Simulation summary

Q: What does optB88-vdW on rev-vdW-DF2 geometries give for an ordered monolayer of the aminosilane C6H17NSi (O-H* + R-SiMe2(NMe2) → O-SiMe2R* + HNMe2, R = ethyl) on hydroxylated α-Al₂O₃(0001) slab with 15.3 bridging OH per nm² of surface (packing density 2.56 molecules/nm², 2 per supercell) (remark: this kind of calculation missed its lab check; such changes were mostly too negative)?
A: The change in work function on coating (the step in the vacuum level, with no band bending) is 0.34 eV.

Q: What does optB88-vdW on rev-vdW-DF2 geometries give for an ordered monolayer of the amine C8H19N (R-NH2 → RNH2*, R = octyl) on bare monoclinic HfO2(-111) (4.58 molecules per nm², 2 per cell) (remark: this kind of calculation missed its lab check; such changes were mostly too negative)?
A: The change in work function on coating (the step in the vacuum level, with no band bending) is -2.73 eV.